compound, case, theory, remark, "binding energy of the Rh 3d5/2 photoemission line (zero at the Fermi level, calibrated using one measured line) [eV]", ΔBE(Rh 3d5/2) vs. the substrate peak [eV], Rh 3d5/2 initial-state shift vs. the substrate line [eV], final-state term of ΔE_B(Rh 3d5/2) relative to the substrate peak [eV]
bare Rh(111), "surface Rh atom (bonded to 9 Rh, and to 2 C of the adsorbate; level with the adsorbate-free surface's top heavy atom; one of 3 alike) beside the adsorbed product of the step C5H5* → C5H4* + H* (earlier: Cp is adsorbed alone), coverage 1.01 per nm²", r2SCAN ΔSCF on r2SCAN+rVV10 geometries, "its lab check passed, but had no case like this; the product may have lower forms", 307.20, -0.02, -0.25, 0.23